Task: estimate the CCSD(T)//PBE0-D3(BJ) result for the gas-phase reaction MoCl5 + NH3 → MoCl4(NH2) + HCl (remark: not checked against measurements; the barrier from the reactants' complex may be much higher).
Answer: apparent enthalpy barrier of the single step at 298 K, relative to infinitely separated reactants 19.7 kJ/mol